First-principles data

rev-vdW-DF2 gives the band of the O-H stretch of OH bonded to Si (2 modes per cell) at the reacting site before the step O-H* + SiMe3Cl → O-SiMe3* + HCl on a-SiO2 (4.1 OH/nm²) (cell area 1.5 nm²) (remark: one small patch, and a learned potential made the glass) an average bond length for the stretching mode of 0.970 Å.
DFT-PBEsol gives the band of the Si-H stretch of SiH bonded to Ge and two Si (one mode per cell) at the reacting site after the step Cl* + H* → HCl(g) (at two bonded surface atoms (Ge-Cl and Ge-H)) on (110)-oriented silicon with hydrogen surface termination outside the reaction site (cell area 1.3 nm²) (remark: the product may have lower forms) an average bond length for the stretching mode of 1.513 Å.
DFT-PBEsol predicts that the band of the antisymmetric C-H stretch of CH3 bonded to Si (the higher in wavenumber of 2 such; 3 modes per cell) at the reacting site after the step SiMe3(NMe2) → SiMe3* + NMe2* on bare α-Al2O3(0001) (1.4 nm² cell) (remark: the product may have lower forms) has an average bond length for the stretching mode of 1.099 Å.
rev-vdW-DF2 gives the band of the symmetric N-H stretch of weakly hydrogen-bonded NH2 bonded to Si (one mode per cell) at the reacting site after the step N-H* + SiMe3Cl → N-SiMe2Cl* + CH4 on β-Si3N4(0001) surface terminated with 6.0 NH2 and 6.0 NH per nm² (cell area 1.5 nm²) (remark: the product may have lower forms) an average bond length for the stretching mode of 1.022 Å.